ωB97X-D3(BJ) run on gaseous LaCl2(OSiMe3)⁻, doublet, anion of: dichloro(trimethylsiloxo)lanthanum finished: distance between the central La atom and a coordinating Cl atom = 2.683 Å, distance between the lanthanum and oxygen atoms = 2.216 Å, Cl-La-Cl bond angle = 115 degrees, chlorine–lanthanum–oxygen angle = 111 degrees